First-principles data

* isolated system of one neutral phosphorus atom and one neutral arsenic atom, lowest electronic state found, unrestricted calculation: scalar-relativistic r2SCAN S² expectation value at an internuclear distance of 0.5 Å 2.00, S² expectation value at an internuclear distance of 0.6 Å 2.00, S² expectation value at an internuclear distance of 0.7 Å 0.00, S² expectation value at an internuclear distance of 0.8 Å 0.00, S² expectation value at an internuclear distance of 0.9 Å 0.00, S² expectation value at an internuclear distance of 1 Å 0.00